rev-vdW-DF2 gives adsorbed AlH on Rh(111) a shortest Al–Rh bond length between adsorbate and surface of 2.47 Å and an adsorbate Al–H bond length of 1.59 Å. rev-vdW-DF2 predicts that adsorbed AlClI on Al/Rh-terminated RhAl(110) (remark: a pose with a barely broken bond is lower; some starts fell apart, so it may be short-lived) has a shortest Al–Rh bond length between adsorbate and surface of 2.34 Å, a shortest I–Rh bond length between adsorbate and surface of 2.81 Å, an adsorbate Al–Cl bond length of 2.11 Å and an adsorbate Al–I bond length of 2.68 Å.